compound  case  method  remark  E_ads (negative for stable adsorption) [eV]
WF6 on NH-terminated TiN(111), with 1 ML NH in the next-layer N sites  adsorbed as the whole molecule, 1.08 per square nanometre  vdW-DF2  not checked against measurements; an idealized termination  -1.22
SiMe3(NHSiMe3) adsorbed on Si(111), with one H on each top Si atom  adsorbed as the whole molecule, 0.87 per square nanometre  rev-vdW-DF2//r2SCAN+rVV10  not checked against measurements  -0.43
MoO2Cl2 adsorbed on bare GaAs(110)  coverage 0.74 per nm², intact  r2SCAN+rVV10  this method missed its lab check  -1.44
SiMe3(NHSiMe3) adsorbed on hydroxylated α-Al2O3(0001), with 15.3 bridging OH per nm²  adsorbed as the whole molecule, 0.73 per square nanometre  r2SCAN+rVV10  not checked against measurements  -0.80